Calculations on monoclinic CuNb13O33 (C2/m) with r2SCAN shifted to the HSE06 gap yield a calculated optical absorption onset relative to Eg of 0.41 eV, an E_onset (direct absorption, α = 10/μm) of 4.46 eV, a linear absorption coefficient (direct transitions, 589 nm) of 0.00 per μm and an ideal solar cell efficiency η (thickness L = 0.5 μm, direct absorption) of 10.7 %.

Calculations on hexagonal Ca3Au2Pb3 (P-62m) with r2SCAN yield a real part of the relative permittivity at 633 nm of -13 and an imaginary part of the dielectric function at 633 nm of 16.

With r2SCAN, we obtain for Ti3SnH (Pm-3m) a magnetization M of 0.00 μ_B/atom.

Calculations on rhombohedral Ag6MnBr12 (R-3) with r2SCAN+U+rVV10 yield a minimum Ag–Br interatomic distance of 2.60 angstrom and a minimum Mn–Br interatomic distance of 2.63 angstrom.

Calculations on KAuBr2 (R-3m) with r2SCAN + spin-orbit coupling yield a spin-orbit-induced spin splitting in the valence band of 0.00 meV, a VB spin-splitting coefficient α of 0.00 eV Å, a SOC-induced conduction-band spin splitting of 0.00 meV and a linear spin-splitting coefficient of the conduction band of 0.00 eV Å.

With r2SCAN, we obtain for triclinic IrTeSe2 (P1) a threshold photon energy ħω_ib for interband absorption of 0.84 eV, a solar energy absorption of an opaque layer of 57 %, a VLT (10 nm film) of 26 %, a width of the hyperbolic frequency range of 0.00 eV and an average interband ε₂ between 800 and 2500 nm of 4.7.

Calculations on trigonal Ba3NpTi2O9 (P-3m1) with r2SCAN+U yield a magnetization M of 0.00 μ_B/atom.

With r2SCAN, we obtain for TiMn (Pm-3m) a saturation magnetization of 0.40 T and a Fermi-level spin polarization of -76 %.

Calculations on C13H12Cl2N4OS (P-1) with r2SCAN+rVV10 yield a calculated minimum direct band gap of 2.98 eV.

With r2SCAN, we obtain for tetragonal CaMg15In4 (P4/mmm) a Ca 3d partial density of states at the Fermi level per eV per Ca atom of 0.91, an In 5s partial density of states at the Fermi level per eV per In atom of 0.059 and an In 5p partial density of states at the Fermi level per eV per In atom of 0.71.

Calculations on triclinic Ag3Zn2In2 (P-1) with r2SCAN yield a width of the hyperbolic frequency range of 0.00 eV and an average interband ε₂ between 800 and 2500 nm of 53.

Calculations on trigonal KZnCrCl6 (P-31c) with r2SCAN+U+rVV10 yield a magnetization M of 0.33 μ_B/atom.

Calculations on C8H24La2O20P4 (P-1) with r2SCAN+rVV10 yield a mdh* of 15 m_e, a VB effective density of states at 300 K of 1.4e+21 per cm³ and an energy separation between the two highest valence bands of 0.59 eV.

Calculations on rhombohedral Eu6NpO12 (R-3) with r2SCAN yield a Eu 5d electron count per atom (filled states) of 1.1, a normalized first moment of the occupied Eu 5d projected density of states about the VBM of -3.03 eV, a Eu 4f electron count per atom (filled states) of 6.2, a normalized first moment of the occupied Eu 4f projected density of states about the VBM of -0.98 eV, a Np 6d electron count per atom (filled states) of 1.6 and a normalized first moment of the occupied Np 6d projected density of states about the VBM of -4.15 eV.

With r2SCAN, we obtain for orthorhombic RhCuB (Fdd2) a real part of the relative permittivity at 633 nm of 3.6 and an imaginary part of the dielectric function at 633 nm of 18.

With r2SCAN, we obtain for trigonal Ba2BeH6 (P-3m1) a calculated band gap of 2.56 eV.

Calculations on trigonal Cs3AgMg2Br9 (P-3m1) with HSE06 yield a calculated Eg (one spin channel) of 3.83 eV.

With r2SCAN, we obtain for tetragonal Au2InTe (P4/mmm) a reflectivity (450 nm) of 76 %, a reflectivity (550 nm) of 69 %, a reflectivity (633 nm) of 67 % and a reflectivity (650 nm) of 68 %.

Calculations on monoclinic La5Sn2O12 (C2/m) with r2SCAN yield an average atomic basin volume of lanthanum from Bader analysis of 19.0 Å³, an average atomic basin volume of tin from Bader analysis of 9.9 Å³ and an average atomic basin volume of oxygen from Bader analysis of 15.5 Å³.

With r2SCAN, we obtain for Ru-99 Moessbauer spectrometry of cubic La12Ru6Sn (Im-3) a Ru isomer shift relative to Ru metal of 0.04 mm/s, a quadrupole coupling eQV_zz at the Ru site of 0.47 mm/s, a Vzz(Ru) of 6.06 ×10²¹ V/m² and an EFG asymmetry (Ru) of 0.81.

Calculations on monoclinic TiMnPd4 (C2/m) with r2SCAN yield a worst-axis resistivity scaling figure of merit ρ0 × λ of 33.6 ×10⁻¹⁶ Ω m².

Calculations on hexagonal Ba4Sn9Bi3 (P6_3/mmc) with r2SCAN yield a Ba 5d partial density of states at the Fermi level per eV per Ba atom of 0.31, a Sn 5s partial density of states at the Fermi level per eV per Sn atom of 0.048, a Sn 5p partial density of states at the Fermi level per eV per Sn atom of 0.40, a Bi 6s partial density of states at the Fermi level per eV per Bi atom of 0.038 and a Bi 6p partial density of states at the Fermi level per eV per Bi atom of 0.47.

With r2SCAN, we obtain for monoclinic Y2Mn2GeSiC (Cm) a cell volume per atom of 16.9 Å^3/atom.

With r2SCAN, we obtain for orthorhombic YCu4Al (Cmmm) a cell volume per atom of 15.1 Å^3/atom.